DFT results

Hf$_{2}$ScKO$_{6}$ in Amm2, No. 38 by DFT (r2SCAN) -> average volume per atom 13.6 A^3/atom
Ni$_{2}$PdCoGe$_{4}$ in Pm, No. 6 by DFT-PBE -> average volume per atom 14.4 A^3/atom